{"formula": "MgO4Ti2", "sg": "Cmcm", "case": "(001) biaxial strain, ε = +3%", "xc": "PBEsol+DMFT", "long-time d-shell moment in the paramagnet (maximum over sites) [μB]": 0.229, "largest instantaneous d-electron local moment [μB]": 1.337, "m*/m_band": 1.484}
{"formula": "Fe3Ge", "sg": "Pm-3m", "case": "-1% uniaxial strain along [001]", "xc": "PBEsol+DMFT", "long-time d-shell moment in the paramagnet (maximum over sites) [μB]": 1.577, "largest instantaneous d-electron local moment [μB]": 2.205, "m*/m_band": 3.929}
{"formula": "CTi2", "sg": "P-3m1", "xc": "PBEsol+DMFT", "long-time d-shell moment in the paramagnet (maximum over sites) [μB]": 0.110, "largest instantaneous d-electron local moment [μB]": 1.562, "m*/m_band": 1.132}
{"formula": "CoMnRu2", "sg": "I4/mmm", "xc": "PBEsol+DMFT", "remark": "not the ground state", "long-time d-shell moment in the paramagnet (maximum over sites) [μB]": 1.325, "largest instantaneous d-electron local moment [μB]": 2.424, "m*/m_band": 1.946}
{"formula": "LaFeSi", "sg": "P4/nmm", "xc": "PBEsol+DMFT", "long-time d-shell moment in the paramagnet (maximum over sites) [μB]": 0.280, "largest instantaneous d-electron local moment [μB]": 1.724, "m*/m_band": 1.234}
{"formula": "B4CoMn7", "sg": "Amm2", "xc": "PBEsol+DMFT", "long-time d-shell moment in the paramagnet (maximum over sites) [μB]": 0.944, "largest instantaneous d-electron local moment [μB]": 2.152, "m*/m_band": 1.658}
{"formula": "Ca2MnS3", "sg": "P-3m1", "case": "on the lattice of Ca2MgS3", "xc": "PBEsol+DMFT", "long-time d-shell moment in the paramagnet (maximum over sites) [μB]": 4.796, "largest instantaneous d-electron local moment [μB]": 4.816}
{"formula": "Ge2MnPtSr", "sg": "I-4m2", "xc": "PBEsol+DMFT", "long-time d-shell moment in the paramagnet (maximum over sites) [μB]": 2.915, "largest instantaneous d-electron local moment [μB]": 3.230}
{"formula": "D019 Fe3Ga", "case": "(0001) biaxial strain, ε = -1%", "xc": "PBEsol+DMFT", "long-time d-shell moment in the paramagnet (maximum over sites) [μB]": 1.416, "largest instantaneous d-electron local moment [μB]": 2.158, "m*/m_band": 3.601}
{"formula": "Al3Co3TaTi", "sg": "Pmm2", "xc": "PBEsol+DMFT", "long-time d-shell moment in the paramagnet (maximum over sites) [μB]": 0.296, "largest instantaneous d-electron local moment [μB]": 1.643, "m*/m_band": 1.377}
{"formula": "CrSbTi", "sg": "Pnma", "case": "same cell size and shape as ZrCrSb", "xc": "PBEsol+DMFT", "long-time d-shell moment in the paramagnet (maximum over sites) [μB]": 3.285, "largest instantaneous d-electron local moment [μB]": 3.609}
{"formula": "Ti3Al", "sg": "P63/mmc", "xc": "PBEsol+DMFT", "long-time d-shell moment in the paramagnet (maximum over sites) [μB]": 0.161, "largest instantaneous d-electron local moment [μB]": 1.671, "m*/m_band": 1.224}